RPBE on r2SCAN geometries gives Sn replacing Ti at the peak of the γ-surface path for a 1/3[-12-10] displacement on (10-10) in Ti [P6_3/mmc] (remark: not checked against measurements) a segregation energy at the site closest to the fault plane (negative = bound) of -0.026 eV and a ΔE_seg (most favorable site near the fault, negative = segregation favored) of -0.242 eV.
RPBE on rescaled rev-vdW-DF2 geometries predicts that H in place of one Si atom 1.5 Å below the Si-terminated IrSi(011) surface (axes b < a < c, H sits at the side of the vacancy, whose formation is included) (remark: the same calculation in rev-vdW-DF2 missed its lab check on pure metals; reference state: a whole plane shifted sideways, so it may depend on the slab's size) has a ΔE_seg (this site minus the equivalent site at 4.5 Å depth) of -0.23 eV.
BEEF-vdW on rescaled rev-vdW-DF2 geometries gives Ru substituting for one Ni atom at a depth of 1.4 Å in Al-terminated NiAl(100) (remark: the same calculation in rev-vdW-DF2 missed its lab check on pure metals) a ΔE_seg (this site minus the equivalent site at 4.3 Å depth) of -0.26 eV.
PBEsol on r2SCAN geometries gives Ru on Pt's site at the coherent twin boundary on (111) in Pt [Fm-3m] (remark: not checked against measurements; this method finds another magnetic state) a segregation energy at the site closest to the fault plane (negative = bound) of -0.009 eV and a ΔE_seg (most favorable site near the fault, negative = segregation favored) of -0.025 eV.
HSE06 on r2SCAN geometries (VASP) gives tin replacing aluminum at the intrinsic stacking fault on the (111) plane in AlN [F-43m] (charge +1) (remark: not checked against measurements; uncertain by about 0.02 eV from the potential step across the fault) a dopant segregation energy at the site closest to the fault plane, taken from the side of the polar fault with the lower dopant energy, negative values meaning segregation is favored of 0.373 eV and a dopant segregation energy at the most favorable site near the fault, taken from the side of the polar fault with the lower dopant energy, negative values meaning segregation is favored of 0.113 eV.
PBEsol on r2SCAN geometries gives S on Zr's site at the I2 stacking fault on (0001) in Zr [P63/mmc] (remark: not checked against measurements; a lower structure may be missing; may be too low, as whole planes slid) a segregation energy at the site closest to the fault plane (negative = bound) of -0.277 eV.
PBEsol on rescaled r2SCAN geometries (VASP) gives oxygen replacing silicon at the intrinsic stacking fault on the (111) plane in SiC [F-43m] (charge 0) (remark: not checked against measurements) a segregation energy at the site closest to the fault plane (negative = bound) of -0.029 eV.
PBEsol on r2SCAN geometries gives Te on Os's site at the I2 stacking fault on (0001) in Os [P63/mmc] (remark: not checked against measurements; the reference site may not be converged) a segregation energy at the site closest to the fault plane (negative = bound) of -1.007 eV.
r2SCAN+rVV10 on rescaled rev-vdW-DF2 geometries gives the N-terminated (10-11) surface of epsilon-phase TaN containing one In-on-Ta point defect at a depth of 0.6 Å (In relaxes off the site) (remark: the same calculation in rev-vdW-DF2 missed its lab check on pure metals; reference state: metastable, as a structure with a displaced host atom lies lower) a ΔE_seg (this site minus the equivalent site at 3.7 Å depth) of -3.81 eV.
PBEsol on r2SCAN geometries gives Se substituting for Nb at the (112) coherent twin boundary in Nb [Im-3m] (after sliding sideways from the ideal structure) (remark: not checked against measurements; the reference site may not be converged) a segregation energy at the site closest to the fault plane (negative = bound) of -0.164 eV and a ΔE_seg (most favorable site near the fault, negative = segregation favored) of -0.201 eV.
RPBE on r2SCAN geometries predicts that S replacing Hf at the I2 fault, (0001) plane, in Hf [P6_3/mmc] (remark: not checked against measurements; the defect leaves one of the sites that were tried; a lower structure may be missing) has a segregation energy at the site closest to the fault plane (negative = bound) of -0.993 eV.
PBEsol on rescaled r2SCAN geometries (VASP) gives substitutional Mn on the Ga sublattice at an anti-phase boundary on (110) in GaAs [F-43m] (after sliding sideways from the ideal structure, charge -1) (remark: not checked against measurements; the reference site may not be converged) a segregation energy at the site closest to the fault plane (negative = bound) of 0.366 eV and a ΔE_seg (most favorable site near the fault, negative = segregation favored) of -0.084 eV.
RPBE on rescaled rev-vdW-DF2 geometries gives Rh in place of one Si atom in the top plane of the Co/Si-terminated CoSi(100) surface (remark: the same calculation in rev-vdW-DF2 missed its lab check on pure metals) a ΔE_seg (this site minus the equivalent site at 4.4 Å depth) of -0.55 eV.
BEEF-vdW on rescaled rev-vdW-DF2 geometries predicts that substitutional Rh on the Si site 0.6 Å below the Ni-terminated δ-Ni2Si(100) surface (axes b < a < c) (remark: the same calculation in rev-vdW-DF2 missed its lab check on pure metals) has a ΔE_seg (this site minus the equivalent site at 3.5 Å depth) of -0.23 eV.
r²SCAN gives Mo_Hf at the (111) CTB with a cation twin plane in HfN [Fm-3m] (remark: not checked against measurements; the reference site may not be converged) a segregation energy at the site closest to the fault plane (negative = bound) of 0.659 eV, a ΔE_seg (most favorable site near the fault, negative = segregation favored) of 0.062 eV and a change in fault energy per 1% of sites, estimated for a dilute random solid solution of 12.2 mJ/m².
RPBE on rescaled r2SCAN geometries (VASP) gives Zn substituting for Au at the (111) coherent twin boundary in Au [Fm-3m] (remark: not checked against measurements) a segregation energy at the site closest to the fault plane (negative = bound) of -0.011 eV.